Simulation summary

| formula | symmetry | system | functional | strain perpendicular to the (0001) plane [%] |
|---|---|---|---|---|
| PbSnSSe | #160 | (0001)-plane biaxial strain: +0.8% | DFT-r2SCAN | -0.764 |
| ZrSn2S3Se3 | P3m1 | +0.5% biaxial strain in the (0001) plane | r²SCAN+D3(BJ) | -0.323 |
| Hf$_{5}$S$_{3}$Se$_{5}$Te$_{2}$ | #156 | (0001)-plane biaxial strain: +1.5% | r²SCAN+D3(BJ) | -0.697 |
| PtO2 | P63mc | -2% biaxial strain in the (0001) plane | r²SCAN+D3(BJ) | 2.575 |
| AcRhH6 | R-3m | -2% biaxial strain in the (0001) plane | DFT-HSE06 | 1.471 |
| NaGdSe2 | R-3m | -1.6% biaxial strain in the (0001) plane | DFT-PBEsol | 1.320 |
| Ru$_{2}$Ni | #164 | (0001)-plane biaxial strain: +1.6% | DFT-r2SCAN | -0.817 |
| HfSnS$_{4}$ | #164 | (0001)-plane biaxial strain: +1% | r²SCAN+D3(BJ) | -0.572 |
| CsNaSeF6 | P312 | -2% biaxial strain in the (0001) plane | DFT-r2SCAN | 2.078 |
| niggliite (PtSn) | - | (0001)-plane biaxial strain: +1.5% | DFT-r2SCAN | -0.803 |
| La$_{2}$PtPdP$_{2}$ | #187 | (0001)-plane biaxial strain: -2% | DFT-r2SCAN | 2.051 |
| Mn2Ge | P63/mmc | -0.5% biaxial strain in the (0001) plane | DFT-r2SCAN | 0.108 |
| ordered Ga$_{0.5}$Al$_{0.5}$P | #166 | (0001)-plane biaxial strain: +3% | DFT-PBEsol | -1.046 |
| Ge6SSeTe4 | P3m1 | biaxially strained by -1% in the (0001) plane | r²SCAN+rVV10 | 1.257 |
| SrThBr$_{6}$ | #148 | (0001)-plane biaxial strain: +1% | DFT-r2SCAN | -0.850 |
| Zn2Ga3AlO8 | R-3m | +1.5% biaxial strain in the (0001) plane | DFT-r2SCAN | -0.943 |
| Sb$_{2}$S$_{2}$Te | #166 | (0001)-plane biaxial strain: -1.5% | r²SCAN+D3(BJ) | 1.556 |
| ZrMoSe3Te | P3m1 | -0.5% biaxial strain in the (0001) plane | r²SCAN+rVV10 | 0.327 |
| MgZn$_{4}$S$_{4}$Se | #160 | (0001)-plane biaxial strain: +3% | DFT-r2SCAN | -1.852 |
| Sr$_{6}$Ca$_{2}$N$_{4}$Se | #160 | (0001)-plane biaxial strain: +1.6% | DFT-HSE06 | -1.110 |
| TiSe$_{2}$ (titanium diselenide) | #186 | (0001)-plane biaxial strain: -1.6% | r²SCAN+D3(BJ) | 0.810 |
| tetradymite-type Bi$_{2}$Se$_{2}$Te | - | (0001)-plane biaxial strain: +0.75% | r²SCAN+D3(BJ) | -0.842 |
| YSc2In2N5 | R-3m | -1.5% biaxial strain in the (0001) plane | DFT-r2SCAN | 0.795 |
| 2H-tungsten telluride | #194 | (0001)-plane biaxial strain: +0.8% | r²SCAN+rVV10 | -0.399 |
| Cd$_{2}$Mg$_{3}$S$_{2}$Te$_{3}$ | #160 | (0001)-plane biaxial strain: -1% | DFT-HSE06 | 0.761 |
| Al2O3 | R3m | +3% biaxial strain in the (0001) plane | DFT-r2SCAN | -1.548 |
| beta-silicon nitride | - | (0001)-plane biaxial strain: +1.5% | DFT-r2SCAN | -0.545 |
| In6NP4As | R3 | -2% biaxial strain in the (0001) plane | DFT-r2SCAN | 1.134 |
| ordered Mg$_{0.5}$Zn$_{0.5}$O | #160 | (0001)-plane biaxial strain: +2% | DFT-PBEsol | -1.482 |
| In$_{4}$GaP$_{2}$Sb$_{3}$ | #160 | (0001)-plane biaxial strain: -2% | DFT-r2SCAN | 1.122 |
| Ti$_{2}$CSi MAX phase | - | (0001)-plane biaxial strain: +1.5% | DFT-r2SCAN | -0.881 |
| Zr$_{3}$TaC$_{2}$N$_{2}$ | #166 | (0001)-plane biaxial strain: +1.5% | DFT-r2SCAN | -1.007 |